Relaxed structures from a DFT study of cleavage through a sheet of Ta on Co sites in the (0001) plane of Co (P63/mmc); 4.78 Ta per nm² or 1 per 4 primitive cells of the plane, neutral cell, cut between atomic planes 1.98 Å apart

They can include metastable forms, forms that only their symmetry keeps from distorting, and reference structures, such as a clean host or a free molecule. Many lattices were held, and may come from another functional. Learned potentials proposed many of the starting structures, and made any amorphous part.

A slab (31 Co and 1 Ta atoms, net moment 47 μB), relaxed in PBEsol with the first 8 atoms held:
32
Lattice="4.9146 0 0 2.4573 4.2562 0 0 0 26.4" pbc="T T F"
Co 1.228 0.71 12.203
Co 3.686 0.71 12.203
Co 2.457 2.838 12.203
Co 4.914 2.838 12.203
Co 2.457 1.419 14.188
Co 4.914 1.419 14.188
Co 3.686 3.547 14.188
Co 6.143 3.547 14.188
Co 2.457 1.419 6.298
Co 4.914 1.419 6.298
Co 3.686 3.547 6.298
Co 6.143 3.547 6.298
Co 1.228 0.709 8.225
Co 3.686 0.71 8.224
Co 2.457 2.838 8.225
Co 4.914 2.838 8.225
Co 2.458 1.418 10.238
Co 4.913 1.418 10.238
Co 3.686 3.547 10.234
Co 6.143 3.548 10.238
Co 1.228 0.709 16.158
Co 3.686 0.71 16.161
Co 2.457 2.838 16.158
Co 4.914 2.838 16.158
Co 2.455 1.42 18.14
Co 4.916 1.42 18.14
Co 6.143 3.544 18.14
Co 3.686 3.547 18.176
Co 1.228 0.704 20.102
Co 2.461 2.84 20.102
Co 4.91 2.84 20.102
Ta 3.686 0.71 20.317

A periodic cell of the crystal with a sheet of the guest (Co31Ta, net moment 45.8 μB), relaxed in PBEsol with its height free:
{"group": "P-6m2", "cell": {"a": 4.915, "c": 16.05}, "sites": [["Co", "1c", "1/3", "2/3", 0], ["Co", "2h", "1/3", "2/3", 0.2487], ["Co", "2i", "2/3", "1/3", 0.1238], ["Co", "2i", "2/3", "1/3", 0.3765], ["Co", "3j", 0.3328, 0.1664, 0], ["Co", "3k", 0.332, 0.166, 0.5], ["Co", "6n", 0.1636, 0.3272, 0.3696], ["Co", "6n", 0.1664, 0.3329, 0.1238], ["Co", "6n", 0.3352, 0.1676, 0.2472], ["Ta", "1d", "1/3", "2/3", 0.5]]}
